Calculated properties

Crystal	Symmetry	Theory	Remark	top zone-centre optical mode [cm-1]
Ni3Si (trinickel silicide)	No. 221	r2SCAN meta-GGA	without LO-TO splitting	339